Simulation summary

## V2CuSi (P4/mmm), on the lattice of V2CuAl
DFT-LDA results
remark: doubtful
average Fermi velocity: 3.766 10⁵ m/s

## IrGe2 (P6/mmm)
MS-PBEl results
remark: doubtful
average Fermi velocity: 5.486 10⁵ m/s

## PtTe3 (P4/mmm)
HSE results
remark: doubtful
average Fermi velocity: 12.69 10⁵ m/s

## AuPb (P2_1/m)
HSE12s results
remark: doubtful
average Fermi velocity: 11.08 10⁵ m/s

## MgWRh2 (P4/mmm), +4.5% biaxial strain in the (100) plane
GGA-PBEsol results
remark: doubtful
average Fermi velocity: 4.654 10⁵ m/s
E(ε) − E(0): 54.75 meV per atom

## Ti3Al (Pm-3m), on the lattice of Ti3In
HISS results
remark: doubtful
average Fermi velocity: 3.270 10⁵ m/s

## Mg2AuRh (P4/mmm)
GGA-PBEsol results
remark: doubtful
average Fermi velocity: 6.138 10⁵ m/s

## ordered Hf0.5Ti0.5Ru (Fm-3m)
HSE results
remark: doubtful
average Fermi velocity: 5.221 10⁵ m/s